Simulation summary

Compound; Space group; System; Theory; Remark; Result
clean MgO(100); -; ordered monolayer of the alcohol C10H5F17O (R-OH → RO* + H*, R = 1H,1H,2H,2H-perfluorodecyl, H* on a surface anion), grafting density 3.25 molecules/nm², 2 per simulation cell; rev-vdW-DF2; "this kind of calculation missed its lab check; such tilts were far too large; protons moved, so the layer isn't quite the equation's product"; average angle between the molecular tails and the surface normal 33.5 degrees
H₃PO₄ attack on the Si-O bond of SiF₂-O in the SiF₂O(SiH₂O)₃ ring, a cluster model of SiO₂, in water; -; extra explicit waters: 3, etchant: 1 M, mechanism: associative; ωB97M-V/C-PCM//B3LYP-D4; "this method missed its lab check; a structure keeps a stray imaginary mode"; G(TS2) − G(separated reactants) for H transfer at 25 °C 62.9 kJ/mol
TiN/o-Hf₀.₅Zr₀.₅O₂/TiN stack in short circuit ((001)-oriented Pca2_1 film, N-terminated (111) electrodes); -; 8 cation planes thick, ordered alloy, rock-salt TiN strained to fit the film, abrupt single-domain model, polarization counted from cubic fluorite, with 1 O removed for each outermost cation at its top interface; PBEsol on r²SCAN+rVV10 geometries; "not checked against measurements; an electrode reconstructed; such voltages were far off in lab checks, mostly with the wrong sign"; V_built-in (top-electrode minus bottom-electrode electron barrier, zero electric displacement) -1.20 V
the aqueous cleavage of the Si-O bond of Si(OH)3-OGa(OH)2(H2O) (a cluster model of a silicate of Ga) by HF2⁻; -; 3 further explicit waters, etchant at 1 mol/L, associative path; PBE0-D3(BJ)/SMD//B3LYP-D4; "this method missed its lab check; the metal has fewer neighbors than in many solids, so may react far more easily than its film; the metal may hold too few waters; forms with a further bridge, which can be much lower, were left out"; "largest free energy barrier at 25 °C measured from the reactants or any preceding minimum 41.4 kJ/mol; log10 of the Eyring rate constant per bond (s⁻¹) at 25 °C and 1 M etchant 5.5"
SiC; F-43m; in uniaxial strain normal to (100), lateral lattice held; r2SCAN meta-GGA; "not checked against measurements; approximate; only a few wavevectors were tested"; "σ_true at first loss of stability (by phonon softening) 93.5 GPa; tensile ε_eng at instability onset 32.1 %"
(110) surface of RuAl with 1.0 terrace Cl per nm²; -; etch step *RuCl2 + *Cl → RuCl3(g) (the Ru is an adatom, and takes Cl from the terrace), surface area of 1.00 nm² per cell; RPBE//r²SCAN+rVV10; "not checked against measurements; its electronic state is in doubt; r2SCAN+rVV10's magnetism here may be an artefact"; "kinetic barrier 0.63 eV; activation energy of the reverse reaction, measured from an intermediate 0.13 eV"
amorphous In-Zn-O with In:Zn = 5:1; -; "O atom (bonded to 3 In and 1 Zn; 2.91 Å from the defect) at an O vacancy holding one H (charge +1; as H on metal; the missing O was bonded to 3 In; nearest metals In at 1.9 Å, In at 2.0 Å, In at 2.1 Å, Zn at 3.5 Å and In at 3.5 Å)"; r2SCAN meta-GGA; "such values missed their lab check; a learned potential made the glass; the sign means little, as η is near 1"; "nuclear quadrupole coupling constant C_Q of ¹⁷O 1.80 MHz; quadrupole asymmetry parameter η 0.91"
ceria (CeO2); Fm-3m; Li on Ce's site; r2SCAN meta-GGA; -; "lithium Bader net charge at a total defect charge of +1 0.92 e; lithium Bader net charge at a total defect charge of 0 0.92 e; lithium Bader net charge at a total defect charge of -3 0.93 e"